Simulation summary

- In4Bi3SbS8 in R-3m, rhombohedral: DFT-PBEsol (remark: doubtful: the cell and its end members may not have kept one structure) ΔH_mix relative to InBiS2 (R-3m) and InSbS2 (R-3m) -0.472 meV/atom
- TiAl2(100) in Pmmn, orthorhombic, 4.6 Å film: DFT-PBEsol electronic DOS in a window of about ±0.2 eV centered on the Fermi energy 1.078 states/eV per atom